Compound  Space group  Method  Onset of direct absorption at 10 per μm [eV]  Direct absorption at 589 nm [per μm]  Efficiency of an ideal solar cell 0.5 μm thick by direct absorption [%]
Rb2LiVF6  Fm-3m  r2SCAN+U shifted to the HSE06 gap  7.37  0.00  0.3